Computed values

Within GGA-PBEsol, ordered Ag2ZnSiSe1.5S2.5 in P1 (uniaxially strained by +3% along [100]) is found to have a total energy per atom referenced to zero strain of 5.231 meV atom⁻¹ and a longitudinal stress in uniaxial tension (+) or compression (−) of 2.641 GPa.
galena (PbS) in Fm-3m (+3% uniaxial strain along [110]) was studied in rVV10, where its total energy per atom referenced to zero strain equals 4.561 meV atom⁻¹ and its longitudinal stress in uniaxial tension (+) or compression (−) equals 1.791 GPa.